| Formula | Space group | Case | Functional | Remark | Result |
|---|---|---|---|---|---|
| Ir(hfac)(CO)2 adsorbed on Ir(211) precovered with 2.2 Si per nm² | - | 1.82 nm² cell, hfac: hexafluoroacetylacetonate | rev-vdW-DF2 | this method missed its lab check on clean surfaces; an adsorbed state may be short-lived; it binds differently on the clean surface | ΔΔE_ads vs. clean surface (positive = weaker binding) 0.79 eV |
| clean monoclinic HfO2(-111) surface | - | band of the rock of CH3 bonded to Si (the highest in wavenumber of 3 such; 3 modes per cell) at the reacting site after the step SiMe3Cl → SiMe3* + Cl*, slab model with a cell area of 1.3 nm² | r²SCAN+rVV10 | the product may have lower forms | contribution of the assigned motion to the band 66 % |
| V_O–H complex near the o-Hf0.5Zr0.5O2(100)/a-SiO2 interface | - | d = 5.9 Å from interface 1, in the o-Hf0.5Zr0.5O2 region | r2SCAN meta-GGA | one site in one model; the passivant doesn't stay bonded at the defect; a nearby site is lower; a lower state of another sort isn't counted; its depth differs with its charge; not checked against measurements | binding energy (positive if bound) relative to interstitial H 6.2 Å into the orthorhombic Hf0.5Zr0.5O2 (Fermi level at the VBM of orthorhombic Hf0.5Zr0.5O2) -0.14 eV |
| a free-standing (101) film of 6 cation layers cut from tetragonal (P42/nmc) Hf0.5Zr0.5O2 | - | indexed on a 3.6 × 3.6 × 5.2 Å cell, Hf and Zr in alternate planes, with 2 H2O taken up on each face, doped with 1 Sr for Hf and 1 O vacancy per 45 Å² cell, dopants in the second cation layer at the face with the higher vacuum level before doping | one-shot HSE06 on r²SCAN+rVV10 orbitals and geometries | the same calculation in r2SCAN+rVV10 missed its lab check; includes a lasting rearrangement of the host | E_seg (vs. film center, < 0 favorable) -0.364 eV per Sr |
| reaction Ti(CH3CH(CH3)O)3* → Ti(CH3CH(CH3)O)2* + CH3CH(CH3)O* on Si/Ti-terminated Ti5Si3(0001) | - | - | harmonic transition-state theory on optB88-vdW//rev-vdW-DF2 | the same calculation in rev-vdW-DF2 missed its lab check on barriers; the program warned about an electronic state | base-10 logarithm of the forward reaction rate constant in s⁻¹ at 200 °C 6.9; base-10 logarithm of the forward reaction rate constant in s⁻¹ at 300 °C 8.0; base-10 logarithm of the forward reaction rate constant in s⁻¹ at 400 °C 8.8; log10(k_rev/s⁻¹) at 300 °C, per site at unit coverages 2.2 |
| InGaZnO4 glass | - | reaction Zn-O + CH3OH → Zn-OCH3 + H-O of one molecule with one Zn-O bond, one representative 1.95 Å bond forming angles of 93°, 93° and 127° at O, with 4 O ligands on the attacked Zn and 2 Zn and 2 In on the leaving O | r²SCAN on r²SCAN+rVV10 geometries | the same calculation in r2SCAN+rVV10 missed its lab check on reaction energies; a learned potential made the glass; other bonds change too; the search is unsure in glasses with a metal; the molecule falls apart with no barrier; the attacked bond doesn't fully break; includes a lasting rearrangement of the glass | reaction energy ΔE referenced to the isolated molecule and the bare glass, negative if favorable 2.96 eV |
| the product complex of the gas-phase silylation ZrF4 + SiHCl3 → Zr(SiCl3)F3 + HF | - | singlet | ωB97X-D3(BJ) | - | Zr-F bond length (bond that breaks during the reaction) 2.33 Å; Mayer bond order for the zirconium–fluorine bond that undergoes cleavage in the reaction 0.25; H-Si bond length (bond that breaks during the reaction) 2.70 Å; Mayer bond order for the hydrogen–silicon bond that undergoes cleavage in the reaction 0.00; Zr–Si separation for the bond created by the reaction 2.76 Å; Mayer bond order of the new Zr–Si bond made by the reaction 0.78 |
| gas-phase ligand-exchange reaction Mo(CH3)2F4 + Al(CH3)3 → Mo(CH3)3F3 + Al(CH3)2F | - | - | transition-state theory with Eckart tunneling on PBE0-D3(BJ)//ωB97X-D3(BJ) | not checked against measurements; a lower saddle may exist; overstated, as the saddle lies below the reactants; the pair may be trapped as a complex | common logarithm of the high-pressure limiting rate coefficient in cm³ molecule⁻¹ s⁻¹ at 100 °C -13.1; common logarithm of the high-pressure limiting rate coefficient in cm³ molecule⁻¹ s⁻¹ at 200 °C -13.7; common logarithm of the high-pressure limiting rate coefficient in cm³ molecule⁻¹ s⁻¹ at 300 °C -14.1; common logarithm of the high-pressure limiting rate coefficient in cm³ molecule⁻¹ s⁻¹ at 400 °C -14.3 |
| Ni segregant at the N-terminated Rh(111)/WC-type TaN(0001) coincidence interface | - | 1.00 nm² of interface per solute atom, surface cell ratio 16:13, relative rotation 13.9°, residual TaN strain 1.5% / 1.5% | r2SCAN meta-GGA | not checked against measurements; an idealized interface, with no sites tried inside the TaN | minimum segregation energy over all sites, relative to a substitutional site in bulk Rh (negative if bound) -0.44 eV |
| α-alumina | R-3c | sodium atom occupying an aluminum lattice site (Na_{Al}), charge 0, spin 1, about C1 symmetry, nucleus: Na with 6 O at 2.04 to 2.24 Å, part of the defect, 2.1 Å from the atom with the most spin | HSE06 hybrid DFT | - | ²³Na NQCC -5.73 MHz; ηQ 0.29; N↑ − N↓ in the atom's Voronoi cell 0.026 electrons; Ns↑ − Ns↓ in the atom's PAW sphere 0.002 electrons; p-orbital spin population in the atom's PAW sphere 0.010 electrons |
| gaseous RuCl(CO)4 | - | name: tetracarbonylchlororuthenium | G0W0@ωB97X-D3(BJ)//ωB97X-D3(BJ) | not checked against measurements | EB of occupied level 1 (numbered from the HOMO, degenerate levels grouped) 7.8 eV; EB of occupied level 2 (numbered from the HOMO, degenerate levels grouped) 9.6 eV; EB of occupied level 3 (numbered from the HOMO, degenerate levels grouped) 9.8 eV; EB of occupied level 4 (numbered from the HOMO, degenerate levels grouped) 9.8 eV; EB of occupied level 5 (numbered from the HOMO, degenerate levels grouped) 10.4 eV; EB of occupied level 6 (numbered from the HOMO, degenerate levels grouped) 10.7 eV |
| surface reaction Si3H8* → SiH3SiH2* + SiH3* over Si-terminated C54-phase TiSi2(111) pre-covered by 4.4 adsorbed CH3CH(CH3)O per square nanometre | - | periodic surface cell of 1.36 square nanometres | r²SCAN+rVV10//rev-vdW-DF2 | the same calculation in rev-vdW-DF2 missed its lab check on clean surfaces' barriers; the surface itself rearranges; the layer rearranges into a lower form than its reference; an adsorbed state may be short-lived; it may split as it lands; the layer has a lower arrangement that the search missed; the saddle has no imaginary mode on a rigid slab; counts from the reactant's rearranged layer; the top may be too high, as its layer is in a higher form than the reactant's; the search may have missed a lower arrangement of the layer | forward activation barrier from the adsorbed reactant 2.24 eV |
| amorphous 3:1:2 indium-gallium-zinc oxide | - | Zn atom (bonded to 4 O; 3.74 Å from the defect) at interstitial H (charge -1; as a hydroxyl; nearest metals Ga at 2.3 Å, Zn at 2.5 Å, In at 2.6 Å, In at 2.8 Å and Zn at 2.8 Å) | r2SCAN meta-GGA | not checked against measurements; a learned potential made the glass; it may ionize in a larger cell; metals trap two of the electrons, and in HSE06 such forms are almost never as stable as charge +1; without the cell's charged background, about 0.2 eV higher per unit of positive charge; with the core hole its sign may differ | initial-state Zn 1s core-level binding energy shift relative to the Zn average in the defect-free film 0.41 eV; ΔEB(Zn 1s, initial state) with respect to the same site in the defect-free cell 0.00 eV |
| Al3Ni2 | P-3m1 | niobium diffusion via vacancies, Al-site substitutional–vacancy pair, vacancy also on the Al site | RPBE on r²SCAN geometries | not checked against measurements; a structure wasn't relaxed in its final electronic state; an upper bound; activation energies built on it missed their lab check | activation energy for migration within the (001) plane 0.75 eV; upper-bound activation energy for migration in three dimensions 1.07 eV; energy of the highest solute–vacancy exchange transition state above the lowest-energy solute–vacancy pair 0.72 eV |
| reaction of Si(NHSiH3)(NH2)2-NHSiH3 (Si3N4 cluster model) with two HF in water to break the Si–N bond | - | microsolvated by 3 additional H2O, c(preassociated etchant) = 1 mol/L, associative path | ωB97M-V/SMD//B3LYP-D4 | this method missed its lab check; the change with temperature is unreliable; probably overstates the barrier, as another protonated group would leave first; ωB97M-V's Si-N barriers are far below those from measured etch rates | Δ‡G at 80 °C (greatest increase from the reactants or any preceding local minimum) 46.2 kJ/mol; lg(k/s⁻¹) per bond from Eyring theory at 80 °C and c(preassociated etchant) = 1 mol/L 6.0 |
| 4H-silicon carbide | - | phosphorus-sulfur pair (P_{Si}–S_{C}), 4H polytype, charge +1, Cs symmetry, atom: the defect's P, with 3 C and 3 Si as neighbours | r2SCAN meta-GGA | - | Einstein frequency along the stiffest axis (all other atoms fixed) 533 1/cm; Einstein wavenumber along the intermediate principal axis (all other atoms fixed) 529 1/cm; ν̃_E (softest axis, all other atoms fixed) 367 1/cm |
| aluminum nitride | P63mc | cleavage fracture on (10-14) planes, wurtzite, cleaved between planes 0.38 Å apart, Al-terminated on both faces | r2SCAN meta-GGA | may depend on the slab's thickness | maximum local magnetic moment at large rigid separation 0.57 μB |
| amorphous In-Ga-Zn oxide (In:Ga:Zn = 2:3:1) | - | O atom (bonded to 2 In and 2 Ga; 3.38 Å from the defect) at interstitial H (charge +1; as a hydroxyl; nearest metals Ga at 2.6 Å, Ga at 2.6 Å, In at 2.7 Å, Zn at 2.8 Å and Ga at 2.8 Å) | HSE06 on r²SCAN geometries | such values missed their lab check; a learned potential made the glass; includes a lasting rearrangement of the glass | ¹⁷O NMR quadrupolar coupling parameter C_Q -3.95 MHz |
| h-boron nitride | P63/mmc | aluminum-nitrogen pair (Al_{B}–N_{B}), at the measured lattice, charge +2, C1 symmetry, atom: the defect's N, with 3 N as neighbours | DFT (PBEsol) | - | Einstein frequency along the stiffest axis (all other atoms fixed) 1162 1/cm |
| transfer of one hydrogen atom from Si2H6* to the surface, leaving SiH3SiH2*, on Cl-modified NiSi(111) (Ni/Si-terminated, 6.9 preadsorbed Cl/nm²) | - | periodic surface cell of 1.16 square nanometres | r²SCAN+rVV10//rev-vdW-DF2 | the same calculation in rev-vdW-DF2 missed its lab check on clean surfaces' barriers; the surface itself rearranges; it binds differently on the clean surface; the clean surface's value is doubtful; the top lies below the separated reactants or products | TS energy shift, covered minus clean surface, gas-referenced 0.12 eV |
| bare wurtzite ZnO(10-10) surface | - | N atom (in C2H6N; bonded to 2 C, and to 2 Zn of the surface) of the adsorbed product of the step ZrCp(NMe2)3 → Zr(C5H5)(NMe2)2* + NMe2*, surface coverage 0.75 nm⁻² | r²SCAN ΔSCF on r²SCAN+rVV10 geometries | not checked against measurements; the product may have lower forms | nitrogen 1s core-level binding-energy shift relative to gas-phase CpZr(NMe2)3 N bonded to 2 C and Zr, averaged over 3 atoms 0.03 eV; initial-state part of the N 1s shift (relative to N bonded to 2 C and Zr in gaseous ZrCp(NMe2)3, a mean over 3 such atoms) 1.18 eV; final-state (screening) part of the N 1s shift (relative to N bonded to 2 C and Zr in gaseous ZrCp(NMe2)3, a mean over 3 such atoms) -1.15 eV |
| amorphous 3:2:1 indium-gallium-zinc oxide | - | In atom (bonded to 6 O; 3.08 Å from the defect) at an O vacancy (charge +2; the missing O was bonded to 1 Ga and 3 Zn; nearest metals Zn at 2.4 Å, Zn at 2.5 Å, Zn at 2.6 Å, Ga at 2.7 Å and In at 3.1 Å) | LAK on r²SCAN geometries | such values missed their lab check, which had only other elements; a learned potential made the glass | ¹¹⁵In NQCC (C_Q) 289 MHz |
| Si(110) with adsorbed H covering the rest of the surface | - | band of the wag of BH2 bonded to Si (one mode per cell) at the reacting site after the step BH3(g) → BH2* + H* (at two bonded surface atoms (bare Si and bare Si)), slab model with a cell area of 1.3 nm² | r²SCAN+rVV10 | not checked against measurements; the product may have lower forms | IR intensity per cell from the dynamic dipole normal to the surface 1.7 km/mol |
| first transition state in the aqueous cleavage of the Si-H bond of SiH(CH3)2-H (a cluster model of hydrogen-rich SiC or SiCO) by F⁻ | - | 3 further explicit waters, etchant at 1 mol/L, associative path; at this point: Si-F forms | B3LYP-D4/C-PCM | - | Si-H bond distance (bond to the leaving group) 1.558 Å; imaginary frequency magnitude 114 1/cm; forming Si–F bond distance 2.188 Å; angle between the forming bond and the leaving-group bond 172 deg |